Simulation summary

Within DFT (LDA), the (100) surface of TiCoNiSi2 (titanium cobalt nickel silicide) (I-4m2, No. 119) (film 5.4 angstroms in thickness) (remark: doubtful: it includes the strain energy of another functional's geometry) is found to have a surface energy of 2.76 J/m2. The (010) surface of FeNiB2 (iron nickel boride) (Pmc21, No. 26) (film 3.9 angstroms in thickness) was studied in PET-OMat-S (machine-learned potential), where its surface energy equals 2.31 J/m2. The (110) surface of Cs2ScInF6 (Fm-3m) (13.4 Å film) was studied in DFT-PBE, where its surface energy equals 0.11 J/m2. Within PET-OMAD-S (machine-learned potential), the (010) surface of Ti3MoN2 (titanium molybdenum nitride) (Imm2, No. 44) (film 4.1 angstroms in thickness) is found to have a surface energy of 1.93 J/m2. the (0001) corundum-type In2O3 surface (film 12.1 angstroms in thickness) was studied in MACE-MPA-0+D3(BJ) (machine-learned potential), where its surface energy equals 1.47 J/m2. The (110) surface of SnS2 (tin sulfide) (I-42d, No. 122) (film 10.9 angstroms in thickness) was studied in rVV10 (remark: doubtful: it includes the strain energy of another functional's geometry), where its surface energy equals 0.65 J/m2. Within PET-OMat-S (machine-learned potential), the (001) γ-TiCu surface (P4/nmm, No. 129) (film 17.8 angstroms in thickness) is found to have a surface energy of 2.38 J/m2. Within RPBE, the (110) rock-salt AgCl surface (Fm-3m, No. 225) (film 11.9 angstroms in thickness) (remark: doubtful: it includes the strain energy of another functional's geometry) is found to have a surface energy of 0.12 J/m2.